Simulation summary

LDA predicts that a sheet of H2FeO2 has a net spin moment of 0.8 μB per atom.

r²SCAN predicts that MgFeF5 (space group C2/c) has a net spin moment of 0.0 μB per atom.

GGA-PBEsol gives CdMn3Te4 (space group P-3m1) (at 1.5 GPa) a net spin moment of 0.6 μB per atom.

In the lab, FeCo (phase not stated) shows a saturation moment per atom of 2.4 μB (293 K). AM05 gives FeCo (space group Pmm2) a net spin moment of 2.1 μB per atom.

GGA-PBEsol predicts that BiLa<sub>2</sub>FeO<sub>6</sub> (space group R-3) ([1-100] axis strained uniaxially by +0.8%) has a net spin moment of 0.5 μB per atom.

GGA-PBE gives full-Heusler TiRh<sub>2</sub>Mn a net spin moment of 1.2 μB per atom.

GGA-PBEsol gives NiNa<sub>5</sub>SO<sub>2</sub> (space group P4/mmm) (+2% biaxial strain parallel to (100)) a net spin moment of 0.1 μB per atom.

GGA-PBEsol predicts that Cu<sub>2</sub>AgCo (space group Pmm2) has a net spin moment of 0.4 μB per atom.